Calculated properties

compound  system  functional  remark  result
CH3C(O)CHC(O)CHO* → CH3C(O)CHC(O)CO* + H* on Cu(111)  -  rev-vdW-DF2  -  C-H bond length in the transition state (breaking bond) 1.68 Å; modulus of the imaginary harmonic frequency of the transition structure on a rigid slab 637 cm⁻¹; Bader charge on the adsorbate in the transition state (net) -0.92 e; zero-point energy contribution to the forward activation barrier -0.17 eV
reaction CH2CHCHCO* + O* → CHCHCHCO* + OH* on the Ru(0001) surface  -  rev-vdW-DF2  -  C-H bond length in the transition state (breaking bond) 1.54 Å; transition-state H–O distance for the bond being formed 1.36 Å; modulus of the imaginary harmonic frequency of the transition structure on a rigid slab 1559 cm⁻¹; Bader charge on the adsorbate in the transition state (net) -1.56 e; zero-point energy contribution to the forward activation barrier -0.21 eV
CH3CHCH3* → CH3CCH3* + H* on the Si/Ti-terminated C54-TiSi2(131) surface (lattice parameters a < b < c)  -  rev-vdW-DF2  -  C-H bond length in the transition state (breaking bond) 1.98 Å; modulus of the imaginary harmonic frequency of the transition structure on a rigid slab 295 cm⁻¹; Bader charge on the adsorbate in the transition state (net) -1.42 e; zero-point energy contribution to the forward activation barrier -0.17 eV
the reaction CH3C(O)CC(CH)O* → CH2C(O)CC(CH)O* + H* on Mo(110)  -  rev-vdW-DF2  -  C-H bond length in the transition state (breaking bond) 1.51 Å; modulus of the imaginary harmonic frequency of the transition structure on a rigid slab 1019 cm⁻¹; Bader charge on the adsorbate in the transition state (net) -2.66 e; zero-point energy contribution to the forward activation barrier -0.17 eV
reaction CH3CC* + O* → CH2CC* + OH* on the Ni(111) surface  -  rev-vdW-DF2  -  C-H bond length in the transition state (breaking bond) 1.49 Å; transition-state H–O distance for the bond being formed 1.17 Å; modulus of the imaginary harmonic frequency of the transition structure on a rigid slab 1283 cm⁻¹; Bader charge on the adsorbate in the transition state (net) -1.20 e; zero-point energy contribution to the forward activation barrier -0.16 eV
CH3N(C)CH2CNCH2* → CH3N(C)CH2CNCH* + H* on Co(0001)  -  rev-vdW-DF2  -  C-H bond length in the transition state (breaking bond) 1.62 Å; modulus of the imaginary harmonic frequency of the transition structure on a rigid slab 787 cm⁻¹; Bader charge on the adsorbate in the transition state (net) -1.11 e; zero-point energy contribution to the forward activation barrier -0.18 eV
cleavage of hydrogen from surface-bound CH2C, with CHC and H both staying adsorbed, on Al3Ta(110) terminated by aluminum  -  rev-vdW-DF2  -  C-H bond length in the transition state (breaking bond) 1.86 Å; modulus of the imaginary harmonic frequency of the transition structure on a rigid slab 720 cm⁻¹; Bader charge on the adsorbate in the transition state (net) -2.40 e; zero-point energy contribution to the forward activation barrier -0.18 eV
the reaction Ir(cod)(Cp)* + O* → Ir(cyclo[CCH2CH2CHCHCH2CH2CH])(Cp)* + OH* on Ir(111)  cod: 1,5-cyclooctadiene  rev-vdW-DF2  a lower path, on which other bonds change too, may exist  C-H bond length in the transition state (breaking bond) 1.49 Å; transition-state H–O distance for the bond being formed 1.38 Å; modulus of the imaginary harmonic frequency of the transition structure on a rigid slab 1303 cm⁻¹; Bader charge on the adsorbate in the transition state (net) -0.31 e; zero-point energy contribution to the forward activation barrier -0.11 eV
hydrogen loss from adsorbed CH3CH2CH2 (CH3CH2CH2* → CH3CH2CH* + H*) on the Ni/Si-terminated NiSi(010) slab with bulk axes b < a < c  -  rev-vdW-DF2  -  C-H bond length in the transition state (breaking bond) 1.96 Å; modulus of the imaginary harmonic frequency of the transition structure on a rigid slab 552 cm⁻¹; Bader charge on the adsorbate in the transition state (net) -1.20 e; zero-point energy contribution to the forward activation barrier -0.19 eV
CH3NHCH* → CH3NHC* + H* on W(110)  -  rev-vdW-DF2  -  C-H bond length in the transition state (breaking bond) 1.59 Å; modulus of the imaginary harmonic frequency of the transition structure on a rigid slab 859 cm⁻¹; Bader charge on the adsorbate in the transition state (net) -0.91 e; zero-point energy contribution to the forward activation barrier -0.11 eV
decomposition of chemisorbed or physisorbed CH3CCHCCH3 to surface-bound CH3CCHCCH2 and H on Al/Ni-terminated NiAl(110)  -  rev-vdW-DF2  -  C-H bond length in the transition state (breaking bond) 1.63 Å; modulus of the imaginary harmonic frequency of the transition structure on a rigid slab 881 cm⁻¹; Bader charge on the adsorbate in the transition state (net) -1.73 e; zero-point energy contribution to the forward activation barrier -0.13 eV
the reaction N(CH3)2* → CH3NCH2* + H* on Al-terminated RuAl(100)  -  rev-vdW-DF2  -  C-H bond length in the transition state (breaking bond) 1.85 Å; modulus of the imaginary harmonic frequency of the transition structure on a rigid slab 517 cm⁻¹; Bader charge on the adsorbate in the transition state (net) -0.97 e; zero-point energy contribution to the forward activation barrier -0.18 eV
decomposition of adsorbed cyclo[C(CHCH3)CHCHCHCH] to adsorbed cyclo[C(CHCH2)CHCHCHCH] and adsorbed H on Si-terminated IrSi(011) (cell axes b < a < c)  -  rev-vdW-DF2  -  C-H bond length in the transition state (breaking bond) 1.41 Å; modulus of the imaginary harmonic frequency of the transition structure on a rigid slab 726 cm⁻¹; Bader charge on the adsorbate in the transition state (net) -1.00 e; zero-point energy contribution to the forward activation barrier -0.20 eV
reaction cyclo[CH2CH2CH2CH2CH]* → cyclo[CH2CH2CH2CHCH]* + H* on Al-terminated γ-TiAl(110)  -  rev-vdW-DF2  -  C-H bond length in the transition state (breaking bond) 1.50 Å; modulus of the imaginary harmonic frequency of the transition structure on a rigid slab 1016 cm⁻¹; Bader charge on the adsorbate in the transition state (net) -0.89 e; zero-point energy contribution to the forward activation barrier -0.17 eV
the reaction CH2CC* → CHCC* + H* on Ni-terminated δ-Ni2Si(100) (axes b < a < c)  -  rev-vdW-DF2  -  C-H bond length in the transition state (breaking bond) 1.69 Å; modulus of the imaginary harmonic frequency of the transition structure on a rigid slab 698 cm⁻¹; Bader charge on the adsorbate in the transition state (net) -1.06 e; zero-point energy contribution to the forward activation barrier -0.16 eV
reaction cyclo[CH2CH2CH2CH2CH2CH2]* → cyclo[CH2CH2CH2CH2CH2CH]* + H* on Si-terminated Mo3Si(110)  -  rev-vdW-DF2  the barrier may be too low, as DFT didn't follow the whole path  C-H bond length in the transition state (breaking bond) 2.29 Å; modulus of the imaginary harmonic frequency of the transition structure on a rigid slab 266 cm⁻¹; Bader charge on the adsorbate in the transition state (net) -0.82 e; zero-point energy contribution to the forward activation barrier -0.15 eV